PBE gives NaMnO₄ (Cmcm) a net spin moment of 0.00 μB/atom. PBE gives Li2Rh2Be15 (R-3m) a net spin moment of 0.00 μB/atom. PBE gives Ca₂HgPb (Fm3̄m) a net spin moment of 0.00 μB/atom. PBE gives NiSi2 (Fm-3m) a net spin moment of 0.00 μB/atom. r2SCAN+rVV10 predicts that AcICl₃ (P2₁/m) has a net spin moment of 0.00 μB/atom. r2SCAN+rVV10 predicts that beta-ZnP₂O₆ has a net spin moment of 0.00 μB/atom. r2SCAN+rVV10 gives KBF4 (I41/a) a net spin moment of 0.00 μB/atom. HSEsol predicts that BaAl₂Te₄ (P4/nbm) has a net spin moment of 0.00 μB/atom. r2SCAN+D4 predicts that PH4Cl3 (P-1) has a net spin moment of 0.00 μB/atom. PBE gives Gd₂Mo₂C₃ (C2/m) a net spin moment of 2.00 μB/atom. r2SCAN predicts that LiLuMgAs2 (P3m1) has a net spin moment of 0.00 μB/atom. HSE06 predicts that AgPbF₆ (P1̄) has a net spin moment of 0.00 μB/atom. PBE gives Cr5RuB4 (P4/m) a net spin moment of 0.00 μB/atom. r2SCAN gives Nb₅O₁₂ (I4̄) a net spin moment of 0.06 μB/atom. PBE predicts that La2Mn2GaGe3 (I-4m2) has a net spin moment of 0.00 μB/atom. r2SCAN gives BaMnO2 (P41212) a net spin moment of 0.00 μB/atom. r2SCAN gives Nd₂CuZn (Fm3̄m) (remark: 4f moments left out) a net spin moment of 0.00 μB/atom. r2SCAN gives U₄NbN₅ (I4/m) a net spin moment of 0.64 μB/atom. r2SCAN predicts that GaAsH₂ (P2₁3) has a net spin moment of 0.00 μB/atom. r2SCAN gives RbHgCl3 (R-3c) a net spin moment of 0.00 μB/atom. r2SCAN+rVV10 predicts that BaLuAuSe3 (Cmcm) has a net spin moment of 0.00 μB/atom. PBE predicts that Mn₂FeSn₃ (Cmmm) has a net spin moment of 1.00 μB/atom. r2SCAN gives K₂Au₇Zn₃ (P6̄m2) a net spin moment of 0.00 μB/atom. r2SCAN gives Ag₇Ge₂Cl₁₁ (C2/m) a net spin moment of 0.00 μB/atom.